Q: What does DFT-PBEsol give for Sr2ZrSnO6 (Pmm2) (remark: doubtful)?
A: The harmonic mean of the directional hole effective masses is 1.354 m0.

Task: estimate the r²SCAN+rVV10 result for Br2 Pb1 Sb1 Sc1 (No. 187) (remark: doubtful).
Answer: harmonic mean of the directional hole effective masses 2.013 m0